Calculated properties

We ran DFT (PBEsol) on Ge2N2O (Cmc2_1) (-0.5% equibiaxial strain in (001)) and found that its directionally averaged hole effective mass (harmonic mean) is 1.503 m_e, its strain-induced change in total energy is 0.474 meV per atom and its mean in-plane normal stress in the tension-positive convention is -0.948 GPa.